DFT results

Crystal & Space group & Case & Theory & Electron affinity χ [eV] \\
\hline
rock-salt LiCl & Fm-3m & (110) surface, 5.4 Å film & MS2 & 1.46 \\